Calculated properties

According to EAM (force field), Pt2Cu3Ag3 in Fmmm (remark: doubtful: the cell and its end members may not have kept one structure) has a ΔH_mix relative to PtCu3 (Pm-3m) and PtAg3 (Pm-3m) of 67.64 meV per atom.